Computed values

According to r2SCAN meta-GGA, orthorhombic PbYCuS3 [Pnma, No. 62] has an electron density of states mass of 5.2 m_e, an effective density of conduction states at 300 K of 3e+20 per cm³, a distance to the next conduction band of 0.00 eV, a hole mass of 1.9 m_e, a hole density of states mass of 2.5 m_e and an effective density of valence states at 300 K of 1e+20 per cm³.